DFT results

[HSE06 hybrid DFT] Cd3TeSe2 (C2) (remark: doubtful: it includes the strain energy of another functional's geometry): energy of mixing from CdTe and CdSe in the P3121 structure = 12.49 meV/atom